First-principles data

formula; space group; system; theory; remark; result; lab value
ZrMnFe; Cm; -; PBE; -; formation enthalpy -0.2 eV per atom; -
PbGeMoO6; No. 149; -; PET-MAD-S 1.6 (machine-learned potential); -; "Voigt–Reuss–Hill shear modulus 40.22 GPa; VRH Young's modulus 106.9 GPa; elastic modulus C11 229.1 GPa; elastic modulus C12 124.3 GPa; elastic modulus C13 58.12 GPa; elastic modulus C33 105.2 GPa"; -
β-TaNO; P21/c; -2.4% uniaxial strain along [001]; CHGNet 0.3.0 (machine-learned potential); -; lowest ω_opt(Γ) (< 0 if imaginary) 97.54 cm^-1; -
D022 TiAl3; I4/mmm; -0.8% uniaxial strain along [110]; LDA; -; atomic volume 15 Å³ per atom; -
CoNi2Cu; No. 160; uniaxial strain ε = +1.2% along [11-20]; PET-OMat-S (machine-learned potential); -; "E(ε) − E(0) 1.012 meV per atom; axial stress under uniaxial loading (tensile positive) 2.465 GPa"; -
Au2ZnSnO4; P-3m1; -; LDA; -; atomic volume 13 Å³ per atom; -
Hf2NbVSi4; No. 47; -; PBE; -; formation enthalpy -0.3 eV per atom; -
In2CuSn; No. 6; -; LDA; -; "density of states N(E) averaged over approximately E_F ± 0.2 eV 0.368 states/eV per atom; average Fermi velocity 8.854 10⁵ m/s"; -
Ta3Nb5N8; P3m1; +1.5% uniaxial strain along [0001]; PBEsol; -; atomic volume 11 Å³ per atom; -
MgTiO3 perovskite; No. 62; -; LDA; -; formation enthalpy -3.3 eV per atom; MgTiO3 (geikielite, rhombohedral, R-3): formation enthalpy -1573 kJ/mol (298 K)
Na2MgSn; No. 194; -; PBE+D3(BJ); doubtful: the cell isn't fully relaxed; formation enthalpy -0.2 eV per atom; -
Nb2O5; Pmm2; +4.5% biaxial strain in the (001) plane; PBE; -; "lattice parameter a 4.012 Å; lattice constant b 7.749 Å; cell parameter along the c axis 6.076 Å; density 4.674 g cm⁻³; mean nearest-neighbour (NN) spacing 1.971 Å; minimum distance from O to its nearest neighbors 1.911 Å"; unstrained Nb2O5 (phase not stated): density 4.47 g/cm³
MoReS3Se; No. 156; -; PBE; -; magnetic moment per atom 0.1 μB/atom; -
NaBiTi2O6; No. 99; -; r2SCAN; doubtful; cell parameter along the c axis 4.309 Å; -
HfZrTi2O8; C222; +0.75% biaxial strain in the (001) plane; PBEsol+U; -; "E(ε) − E(0) 0.877 meV per atom; direction-averaged in-plane stress σ_ip (positive for tension) 1.457 GPa"; -
RuCo3Si4; No. 146; -; AM05; -; "density of states N(E) averaged over approximately E_F ± 0.2 eV 0.730 states/eV per atom; maximum local spin moment 0.000 μ_B"; -